When the etch step (*Ge)(*GeH)2Ge• + PF5(g) → (*Ge)(*GeH)2GeF + PF4(g) (the dangling bond taking F from PF5) on (110) surface of germanium with every outermost atom terminated by a single hydrogen atom (1.36 nm² cell) is calculated with RPBE//r²SCAN+rVV10 (remark: not checked against measurements), the reaction energy from separated reactants to separated products is 0.47 eV, the E(adsorbed products) − E(separated reactants) is 0.54 eV and the E_des of the gaseous product is -0.07 eV.
When the band of the antisymmetric C-H stretch of CH3 bonded to N (the higher in wavenumber of 2 such; 6 modes per cell) at the reacting site after the step Zr-O-H* + Hf(NMe2)4 → Zr-O-Hf(NMe2)3* + HNMe2 (earlier: ZrCl4 binds at O-H and loses Cl as HCl, then H2O replaces the grafted group's Cl with OH, releasing HCl (three times)) on alpha-cristobalite SiO2 (101) surface carrying 4.9 × 10¹⁴ single silanols/cm² (1.6 nm² cell) is calculated with rev-vdW-DF2 (remark: such values missed their lab check in r2SCAN+rVV10; the product may have lower forms), the ω_harm (intensity-weighted mean) is 2981 1/cm.
We ran r²SCAN+rVV10 on an unsupported (101) slab of rutile SnO2 (space group P42/mnm) containing 3 cation layers (bare) (remark: not checked against measurements; the k-mesh can miss a band edge) and found that its ionisation energy (mean of both faces) is 7.49 eV, its electron affinity referenced to the mean vacuum level of the two surfaces is 6.19 eV and its calculated band gap Eg (counting any surface states) is 1.3 eV.
We ran B3LYP-D4/C-PCM on the second transition state in the aqueous cleavage of the Si-O bond of SiF3-OTi(OH)3 (a cluster model of a silicate of Ti) by HF with H3O⁺ (3 further explicit waters, etchant at 1 mol/L, its parts already together, associative path; at this point: Si-O forms) and found that its distance between the central Si and the leaving O is 1.700 Å, its imaginary-mode frequency νi (magnitude) is 80 1/cm, its d(Si–O) of the forming bond is 2.841 Å and its bond angle between the attacking and departing groups is 74 degrees.
We ran r2SCAN on Ta grain-boundary diffusion in fcc Ir along the Σ5 (210)[001] symmetric tilt boundary (remark: this method missed its lab check) and found that its segregation energy, E_seg, with respect to the most stable bulk site in Ir (negative for attraction) is -0.17 eV.
We ran rev-vdW-DF2//r²SCAN+rVV10 on the etch step (*Si)GeH3 + H(g) → *Si• + GeH4(g) (H• breaking the last Ge-Si back bond, from the Ge side; once the site has reacted with 2 H2) on Si0.5Ge0.5(100)-(2×1), with one H on each dimer atom (at a site with one Ge that starts bonded to H at 1.53, H at 1.53, H at 1.54 and Si at 2.40 Å, whose 2.40 Å bond breaks, 1.22 nm² cell) (remark: r2SCAN+rVV10 missed its lab check on barriers; no saddle was found; one random arrangement of the alloy; semilocal DFT tends to lower or remove radicals' barriers) and found that its overall Ea (max. rise from any state to a later one, incl. desorption) is 0.26 eV.
When a Ti dopant on a Hf site next to the Si vacancy (Ti_Hf–V_Si) in hafnon (hafnium orthosilicate) (in its lowest form at each charge) is calculated with DD-r²SCAN (remark: not checked against measurements), the defect relaxation volume in charge state -1 at EF = E_VBM is 1.7 Å3 and the relaxation volume in charge state -1 with the Fermi level at the conduction band minimum is -2.2 Å3.
When Mg on Ga's site with added H near the interface of Si3N4 on the polar faces of GaN (3.2 Å into the GaN from interface 1, the Ga face, (0001), of GaN against Si3N4) is calculated with r2SCAN (remark: one site in one model; its depth differs with its charge; not checked against measurements), the passivation reaction energy Er (products minus reactants) using H2 molecules as the reference, with the Fermi level halfway between the GaN band edges is -1.21 eV.
We ran HSE06 on r²SCAN geometries on a Ga atom (bonded to 5 O; 2.53 Å from the defect) at interstitial H (charge -1; as a hydroxyl; nearest metals Ga at 2.4 Å, Ga at 2.5 Å, Ga at 2.7 Å, Ga at 3.3 Å and Ga at 3.3 Å) in Ga2O3 in the amorphous phase (remark: such values missed their lab check; a learned potential made the glass; metals trap two of the electrons; includes a lasting rearrangement of the glass) and found that its gallium-71 quadrupolar coupling C_Q is -17.4 MHz.
When an ordered monolayer of the amine C10H6F17N (R-NH2 → RNH2*, R = 1H,1H,2H,2H-perfluorodecyl) on bare Re(0001) is calculated with r²SCAN+rVV10 on rev-vdW-DF2 geometries (remark: this kind of calculation missed its lab check), the surface density that minimises the energy per adsorbed molecule (2.54, 3.05 and 3.81 compared) is 2.54 molecules/nm².
We ran rev-vdW-DF2 on RuCp2 adsorbed on Al/Ru-terminated RuAl(110) and found that its minimum adsorbate–surface C–Ru distance is 2.41 Å, its maximum Ru-C bond length within the adsorbate is 2.21 Å and its max. C-C bond length (adsorbate) is 1.46 Å.
When a Ca dopant on a Ga site next to a Cd dopant on a Ga site (Ca_Ga–Cd_Ga) in wurtzite gallium(III) nitride (net spin 1 μB at charge -1 and 0 μB at charge -2, in a metastable form at charge -2) is calculated with r2SCAN (remark: the pair isn't bound at some charges; from an extrapolated curve; such barriers missed their lab check, and real ones can be far lower), the hole capture barrier Eb (classical, CCD, initial charge state q = -2) is 0.33 eV.